First-principles data

MgTa2Pd9 (P4/mmm) by r2SCAN -> states at the Fermi level per eV per atom of its element (Ta 5d) 0.57, states at the Fermi level per eV per atom of its element (Pd 4d) 0.066
SnNa₂Se₃ (#14) by r2SCAN+rVV10 -> elastic constant (C46) 1.4 GPa
Sn₃ZnPt₄Ca₂ (#115) by r2SCAN -> states at the Fermi level per eV per atom of its element (Ca 3d) 0.42, states at the Fermi level per eV per atom of its element (Pt 5d) 0.40, states at the Fermi level per eV per atom of its element (Zn 3d) 0.010, states at the Fermi level per eV per atom of its element (Sn 5s) 0.050, states at the Fermi level per eV per atom of its element (Sn 5p) 0.59
Mg₄B₆O₁₃ (#217) by GW (G₀W₀@r2SCAN) -> calculated least direct gap 8.50 eV, quasiparticle weight at valence top 0.82, quasiparticle weight at conduction bottom 0.87